First-principles data

| compound | symmetry | system | functional | strain normal to the (0001) plane [%] |
|---|---|---|---|---|
| Li2HCl | R-3m | ε_biax = +1% in the (0001) plane | GGA-PBEsol | -0.396 |
| ScHfTaO6 | P-31c | -0.75% biaxial strain in the (0001) plane | HSE | 0.827 |